When the complex formed by Al-site Ca and Al-site Zr in sapphire (Al2O3) (charge 0, atom: Ca with 6 O at 2.06 to 2.36 Å, part of the defect) is calculated with HSE06 ΔSCF on r2SCAN geometries (remark: such values missed their lab check, which had only other elements), the core-level Ca 2p binding-energy shift (relative to Ca on Al's site at charge -1) is 0.60 eV. We ran r2SCAN ΔSCF on the complex formed by F-site O and Ca-site Y in CaF2 [Fm-3m, No. 225] (charge 0, atom: Ca with 1 O at 2.30 Å and 7 F at 2.36 to 2.43 Å, 2.3 Å from the defect) (remark: such values missed their lab check, which had only other elements) and found that its core-level Ca 2p binding-energy shift (relative to the perfect crystal) is -0.62 eV, its initial-state part of the Ca 2p shift (relative to the perfect crystal) is -0.36 eV and its final-state (screening) part of the Ca 2p shift (relative to the perfect crystal) is -0.26 eV. We ran HSE06 ΔSCF on r2SCAN geometries on the complex formed by Hf-site Ca and H at an interstitial site in m-HfO2 (charge -1, atom: Ca with 1 H at 2.17 Å and 7 O at 2.24 to 2.37 Å, part of the defect) (remark: such values missed their lab check, which had only other elements) and found that its core-level Ca 2p binding-energy shift (relative to Ca on Hf's site at charge -2) is 0.44 eV.